Computed values

Within LDA, InGaAl2N4 in P-42m (under biaxial strain of +0.8% in the (110) plane) is found to have a theoretical bandgap of 2.0 eV.

Cs2KRbAu2P2 in Pm (2 GPa) was studied in PBEsol (remark: without LO-TO splitting), where its top zone-centre optical mode equals 326 1/cm.